Calculated properties

## PdPt3 (space group Pm-3m)
PBE results
transverse speed of sound in a polycrystal: 1.794 km/s
elastic Debye temperature: 241.9 K

## luzonite AlGa3As4 (space group P-43m)
PBE results
transverse speed of sound in a polycrystal: 2.933 km/s
elastic Debye temperature: 337.0 K

## TiV3Co3PdSi4 (space group Pm)
SevenNet-l3i5 (machine-learned potential) results
transverse speed of sound in a polycrystal: 3.114 km/s
elastic Debye temperature: 444.8 K

## InGaPAs (space group I212121)
PBE results
transverse speed of sound in a polycrystal: 2.711 km/s
elastic Debye temperature: 306.9 K

## SiGe3C4 (space group P-43m)
PBE results
transverse speed of sound in a polycrystal: 5.481 km/s
elastic Debye temperature: 789.6 K

## AlInGa2S6 (space group R3)
PET-OMat-S (machine-learned potential) results
transverse speed of sound in a polycrystal: 2.505 km/s
elastic Debye temperature: 311.9 K

## Ta12GaGe3 (space group Fm-3)
MACE-MPA-0 (machine-learned potential) results
transverse speed of sound in a polycrystal: 2.289 km/s
elastic Debye temperature: 298.4 K

## Hf2ZrSnO8 (space group Cm)
PBE results
transverse speed of sound in a polycrystal: 2.569 km/s
elastic Debye temperature: 354.9 K

## Si3Ge5 (space group P-43m)
PET-OMat-S (machine-learned potential) results
transverse speed of sound in a polycrystal: 3.496 km/s
elastic Debye temperature: 407.9 K

## Sc4O3Se2S (space group C2)
SevenNet-l3i5 (machine-learned potential) results
transverse speed of sound in a polycrystal: 2.600 km/s
elastic Debye temperature: 339.2 K

## In3AlGa2N6 (space group P31m)
GFN1-xTB (tight binding) results
transverse speed of sound in a polycrystal: 2.570 km/s
elastic Debye temperature: 347.7 K

## Li2BaSrB6S12 (space group P1)
PET-OMAD-S (machine-learned potential) results
transverse speed of sound in a polycrystal: 1.966 km/s
elastic Debye temperature: 237.0 K